## GaAl3As2PSb [Cm]
PET-OMat-S (machine-learned potential) results
cell volume per atom: 24 A^3/atom

## In3As2Sb [Pmn21, #31]
PBEsol results
VRH shear modulus G: 24.12 GPa
Young's modulus E in the Hill approximation: 62.43 GPa
ν_H: 0.294
H_V (empirical estimate): 3.643 GPa
polycrystalline longitudinal elastic wave velocity v_l: 3.828 km/s
isotropic aggregate V_S: 2.068 km/s